Computed values

Formula, Symmetry, System, Method, Remark, Result
amorphous Ta2O5, -, "reaction Ta-O + HBr → Ta-Br + H-O of one molecule with one Ta-O bond, at one 1.93 Å bond picked as typical, with the attacked Ta bonded to 5 O, and the leaving O to 2 Ta at an angle of 135° to the bond", PBE0-D3(BJ) on r2SCAN+rVV10 geometries, a learned potential made the glass, calculated E_g(Γ) before the molecule arrives 5.48 eV; calculated E_g(Γ) of the cell in the reactant complex 5.33 eV
ordered Hf0.5Zr0.5O2, Pc, "tantalum replacing hafnium (Ta(Hf)), polar orthorhombic phase, Hf and Zr in alternate (001) planes, charge 0, spin 1/2, about C1 symmetry, nucleus: Zr with 7 O at 2.04 to 2.26 Å, 3.92 Å from the atom with the most spin", HSE06, -, integrated spin magnetization in the atom's Voronoi volume 0.009 electrons; s-orbital spin population in the atom's PAW sphere 0.002 electrons; d contribution to the site's PAW-sphere spin magnetisation 0.007 electrons
regular Si-O bond near the Si4O5N2/Si(001) interface, -, "1.4 Å into the amorphous Si4O5N2 from interface 1, total charge 0, reaction: among the atoms of Si-O + H2, a step that breaks H-H and forms Si-H and O-H", HISS + transition-state theory with a kT/h prefactor, one path at one site in one model; a more direct path may be much lower; the products have a lower arrangement; not checked against measurements, base-10 logarithm of the reverse rate constant (s⁻¹) including zero-point energy at 125 °C -2.5; base-10 logarithm of the reverse rate constant (s⁻¹) including zero-point energy at 400 °C 4.1
4H-SiC (P63mc) doped with vanadium to 3.0×10²¹ cm⁻³ (6.25% of the silicon sites), -, "periodic array of neutral dopants, site beside 4 C (quasi-cubic), at the undoped r2SCAN lattice, no spin-orbit coupling", TASK on r2SCAN geometries, not checked against measurements, mag. moment/dopant 1 μ_B; magnetic moment of the vanadium atom 1.11 μ_B; magnetic moment on the atoms neighboring V -0.20 μ_B
a single Re adatom on Cu(111), -, unreacted with the surface, r2SCAN+rVV10, this method missed its lab check, "adatom binding energy E_b, free-atom reference (positive = bound) 3.13 eV"
activated complex in the gas-phase protolytic reaction between GeH4 and CH3C(O)OH that yields GeH3OC(CH3)(O) and H2, -, singlet-state reaction, ωB97X-D3(BJ), -, breaking Ge–H bond length 1.83 angstrom; Ge-H Mayer bond order (breaking bond) 0.42; breaking H–O bond length 1.29 angstrom; H-O Mayer bond order (breaking bond) 0.35; Ge-O distance (forming bond) 2.04 angstrom; forming-bond Ge-O Mayer BO 0.53
diffusion of the pair of substitutional Ni and a vacancy on Ti sites along the (131) twin boundary in C54 TiSi2, -, lattice parameters labelled so that a < b < c, RPBE, not checked against measurements, energy change on moving the defect from bulk TiSi2 to the boundary (negative if energetically favourable) -1.34 eV
InP, F-43m, "In vacancy at the In core of the Lomer edge dislocation, Burgers vector 1/2⟨110⟩, line along ⟨110⟩, glide plane (001), core structure: 5/7 ring, one defect per 16.7 Å of line", HSE06 on r2SCAN geometries, "the same calculation in r2SCAN missed its lab check in Si; may be much too strong, as the cell's other dislocations add to the shear; includes the potential of a charged line, which depends on the cell; the crystal between the cell's cores is strongly sheared; a neighbour fills the vacancy at the core or in the bulk", "E_b to the dislocation (E_b > 0 attractive), E_F − E_VBM = 0.59 eV 2.38 eV; E_b to the dislocation (E_b > 0 attractive), E_F − E_VBM = 0.91 eV 2.38 eV"
"bare tetragonal SrTiO3(001), TiO2-ended", -, "ordered monolayer of the amine C6H7N (R-NH2 → RNH2*, R = phenyl), 2.2 × 10¹⁴ molecules/cm², 2 per cell", rev-vdW-DF2, not checked against measurements, energy of reaction per attached molecule starting from the unfunctionalised substrate and the gas (negative if downhill) -1.34 eV; SAM formation energy per area vs the unfunctionalized surface and gas-phase precursor (favorable when negative) -2.9 eV/nm²
bare Ag(111) surface, -, "reaction NH3 → NH2* + H* (dissociative adsorption), 1.15 nm² supercell", rev-vdW-DF2//r2SCAN+rVV10, not checked against measurements, "precursor-state adsorption energy before reaction (negative = bound) -0.49 eV; reaction energy relative to the separated reactants 0.99 eV; reaction energy at the most stable site found, from separated reactants to product 0.86 eV"
α-cristobalite SiO2(101) slab with single (Q3) silanols at a coverage of 4.9 nm⁻², -, "Si atom (in C6H18SbSi2Zn; bonded to 3 C and Sb; one of 2 alike) of the adsorbed product of the step O-ZnCl* + Sb(SiMe3)3 → O-Zn(Sb(SiMe3)2)* + SiMe3Cl (earlier: ZnCl2 binds at O-H and loses Cl as HCl), surface coverage 0.61 nm⁻²", r2SCAN on r2SCAN+rVV10 geometries, the product may have lower forms, ground-state q_Bader(Si) 2.28 e; initial-state Si 2p3/2 CLS range over like atoms (max − min) 0.18 eV
amorphous In-Zn mixed oxide with a molar In-to-Zn ratio of 1:3, -, "Zn atom (bonded to 5 O at 1.93 to 2.41 Å), quenched sample no. 6, free of defects", LAK on r2SCAN geometries, such values missed their lab check; a learned potential made the glass, ⁶⁷Zn quadrupolar coupling constant C_Q -25.8 MHz